KZnP, (11-20) film, about 10 Å thick (on the ordered crystal's own axes), with Rb for the outermost K by DFT-HSE06 → electron affinity χ 1.99 eV
monoclinic Ag2Al2SSe3 (100) in C2, d_slab = 16.3 Å by DFT-HSE06 → electron affinity χ 4.38 eV